DFT results

crystal & space group & functional & volume of the MLFF-optimized structure without DFT optimization [Å³ per atom] & E_f (MLIP energy and geometry, not DFT-relaxed) [eV per atom] & MLIP energy above competing phases (MLIP-relaxed structure, no DFT relaxation) [meV per atom] \\
\hline
monoclinic SiSO5 & C2/c & a learned potential, on a structure that the potential relaxed and DFT didn't & 9.88 & -2.026 & 47 \\
KTiVO5 & Pmn21 & a learned potential, on a structure that the potential relaxed and DFT didn't & 14.29 & -2.699 & 55 \\
hexagonal CuVO2 & P63/mmc & a learned potential, on a structure that the potential relaxed and DFT didn't & 11.19 & -1.839 & 21 \\
tetragonal Y2Hg & I4/mcm & a learned potential, on a structure that the potential relaxed and DFT didn't & 28.21 & -0.400 & 114 \\